At the DD-PBE0 on HSE06 geometries level, La on Hf's site in HfO2 in Pca21 (charge +1, spin 1, about C1 symmetry, nucleus: Hf with 7 O at 2.03 to 2.26 Å, 8.28 Å from the atom with the most spin) (remark: a lower, rearranged state exists; the defect's images may have set the spin's place; the electron may be partly the host's own; the isotropic part lacks core polarization) shows an isotropic hyperfine coupling constant of ¹⁷⁷Hf of 6.21 MHz and a ¹⁷⁷Hf anisotropic hyperfine parameter b (A∥ = a + 2b) of 2.57 MHz.